Q: What does PBE0-1/3 give for SrBiFeNbO6 in R3 (-0.75% biaxial strain in the (0001) plane)?
A: The calculated band gap is 3.93 eV.

Q: What does OFR2 give for TaAl2 in Pnma?
A: The calculated band gap is 0.00 eV.

Task: estimate the mBJ result for CaMgSn2O6 in Pmn21 (on the lattice of CaMgTi2O6).
Answer: calculated band gap 4.78 eV

Task: estimate the GW (G0W0 from HSE06) result for rock-salt BaS in Fm-3m (+2.4% biaxial strain in the (111) plane).
Answer: calculated band gap 3.85 eV
When unstrained BaS (Fm-3m) is measured, the band gap is 4.0 eV.

Q: What does HSE06 hybrid DFT give for Ca2AuGaSe4 in I-42m?
A: The calculated band gap is 1.59 eV.

Q: What does HSE12s give for BaCa3O4 in Cmmm (at 3 GPa)?
A: The calculated band gap is 4.53 eV.

Task: estimate the HSE06 hybrid DFT result for Hf3B4 in Immm (at 10 GPa).
Answer: calculated band gap 0.00 eV

Q: What does HSE06 hybrid DFT give for Cd5MgS5Te in P3m1?
A: The calculated band gap is 0.80 eV.

Task: estimate the B3LYP result for Rb2NaFeBr6 in Immm (spins parallel).
Answer: calculated band gap 2.34 eV

Task: estimate the vdW-DF3-opt2 result for C10Br8 in P2_1/c.
Answer: calculated band gap 1.79 eV

Task: estimate the rSCAN result for Al2Ti2O7 in Fd-3m.
Answer: calculated band gap 1.01 eV

Q: What does r2SCAN+SOC give for MgMoF6 in Fm-3m?
A: The calculated band gap is 0.00 eV.

Task: estimate the DD-PBE0 result for C10H4F2O2S in Pnma (at 1.5 GPa).
Answer: calculated band gap 5.65 eV

Q: What does HSE06 hybrid DFT give for cubic spinel Ge3N4?
A: The calculated band gap is 3.50 eV.

Q: What does rVV10 give for CO2 in C2/c (at 6 GPa)?
A: The calculated band gap is 6.37 eV.

Task: estimate the r2SCAN meta-GGA result for Pd3Al in Fm-3m.
Answer: calculated band gap 0.00 eV